Simulation summary

With optB88-vdW//r²SCAN+rVV10, we obtain for the reaction Ru(EtCp)(NC4H4) → Ru(EtCp)* + NC4H4* (Ru(EtCp)(NC4H4) = (ethylcyclopentadienyl)(pyrrolyl)ruthenium) on bare TiN(100) surface (1.16 nm² cell) (remark: not checked against measurements) a reaction energy to the adsorbed products relative to the separated reactants (annealed surface) of -2.53 eV.
Calculations on the reaction AlH3(NMe3) → AlH3* + NMe3 (AlH3(NMe3) = trihydrido(trimethylamine)aluminium) at a full inhibitor layer of (dimethylamino)trimethylsilane (bound by SiMe3(NMe2) + H* → SiC3H9* + C2H7N; 2.8 per nm²), less one molecule per cell, on amorphous SiO₂ with 4.1 OH/nm² (1.45 nm² cell) with rev-vdW-DF2//r²SCAN+rVV10 (remark: not checked against measurements; from a constrained structure, not a true saddle; one patch of a glass that a learned potential made; the products lie above the transition state; the slab has a lower form) yield a TS energy relative to separated reactants of -0.08 eV and a ΔETS = ETS(with inhibitor) − ETS(without inhibitor), best site on each surface of 0.16 eV.
Calculations on bis(cyclopentadienyl)ruthenium adsorbed on amorphous Al2O3 with 7.2 F per nm² (1.11 nm² cell) with r²SCAN+rVV10 (remark: one patch of a glass that a learned potential made; the slab has a lower form) yield a shortest C–Al distance between the molecule and the surface (C in the molecule, Al in the surface) of 2.44 Å and an adsorbate net charge from Bader analysis of 0.06 e.
Calculations on the reaction W-[C4H11Si]* + HfCl4 → W-HfCl3* + [C4H11Si]Cl at a full inhibitor layer of butylsilane (bound by SiH3(nBu) → SiC4H11* + ½ H2; 4.7 per nm²) on clean (110) surface of tungsten (1.48 nm² cell, gas at 10 Pa) with transition-state theory on optB88-vdW//r²SCAN+rVV10 (remark: not checked against measurements; from a constrained structure, not a true saddle; the final products' energy is unknown; with estimated vibrations) yield a log10 of the net rate per site in s⁻¹ at 150 °C, ignoring competing reactions of -32.5, a log10 of the net rate per site in s⁻¹ at 250 °C, ignoring competing reactions of -26.6 and a log10 of the net rate per site in s⁻¹ at 350 °C, ignoring competing reactions of -22.5.
With transition-state theory on HSE06-D3(BJ)//r²SCAN+rVV10, we obtain for the reaction HfCl4 → HfCl3* + Cl* on fluorine-functionalized amorphous HfO₂ at a coverage of 6.7 F/nm² (1.19 nm² cell, gas at 10 Pa) (remark: r2SCAN+rVV10 missed its lab check on sticking probabilities; a lower path may exist; an unconfirmed saddle; one patch of a glass that a learned potential made; the saddle may be that of another motion; the slab has a lower form; with estimated vibrations) a log10 of the reverse rate constant in s⁻¹ at 250 °C of 7.5.
With transition-state theory on rev-vdW-DF2//r²SCAN+rVV10, we obtain for the reaction Ru(tmm)(CO)3 → C7H5O3Ru* + H* (by C-H scission; Ru(tmm)(CO)3 = tricarbonyl(trimethylenemethane)ruthenium) at a full inhibitor layer of 1,3-dimethylimidazol-2-ylidene (bound by IMe → C5H7N2* + ½ H2; 3.8 per nm²), less one molecule per cell, on bare Ru(0001) (1.57 nm² cell, gas at 10 Pa) (remark: not checked against measurements; assumes that the H is carried off; the top may be a constrained point on the way into the layer; with estimated vibrations) a log10 of the net rate per site in s⁻¹ at 150 °C, ignoring competing reactions of -1.6, a log10 of the net rate per site in s⁻¹ at 250 °C, ignoring competing reactions of -1.5 and a log10 of the net rate per site in s⁻¹ at 350 °C, ignoring competing reactions of -1.5.
With rev-vdW-DF2//r²SCAN+rVV10, we obtain for the reaction Cu(hfac)2 → Cu(hfac)* + hfac* (Cu(hfac)2 = bis(hexafluoroacetylacetonato)copper) at a full inhibitor layer of aniline (bound by aniline → C6H6N* + ½ H2; 5.4 per nm²), less one molecule per cell, on bare Cu(111) (1.48 nm² cell) (remark: not checked against measurements; a lower path may exist; from a constrained structure, not a true saddle; other bonds change too) a TS energy relative to separated reactants of 4.53 eV and a ΔETS = ETS(with inhibitor) − ETS(without inhibitor), best site on each surface of 5.86 eV.
Calculations on the reaction Si-H* + MoOCl4 → Si-Cl* + MoHOCl3 on Si(110), with one H on each top Si atom (1.25 nm² cell) with r²SCAN+rVV10 (remark: this method missed its lab check on barriers; an electron probably moves on adsorption; the path was followed in a higher electronic state) yield a reaction barrier from the adsorbed state of 1.40 eV.
With transition-state theory on r²SCAN+rVV10, we obtain for the reaction MoO2Cl2 → MoO2Cl* + Cl* at a full inhibitor layer of hexanethiol (bound by HexSH → C6H13S* + ½ H2; 5.9 per nm²), less one molecule per cell, on bare Mo(110) (1.54 nm² cell, gas at 10 Pa) (remark: not checked against measurements; from a constrained structure, not a true saddle; the adsorbed precursor is ionized, so this holds only at about one per cell; the inhibitors move aside, over an unknown barrier; the rate leaves out the wait in a deeper state, so may be far too fast; the reference layer relaxed to a lower form; the top may be a constrained point on the way into the layer; with estimated vibrations) a log10 of the net rate per site in s⁻¹ at 250 °C, ignoring competing reactions of 0.0, a log10 of the net rate per site in s⁻¹ at 400 °C, ignoring competing reactions of -0.1 and a log10 of the net rate per site in s⁻¹ at 550 °C, ignoring competing reactions of -0.1.